First-principles data

We ran r²SCAN on Ce16Cu2Zr3O40 (space group #87) and found that its bulk modulus is 195 GPa.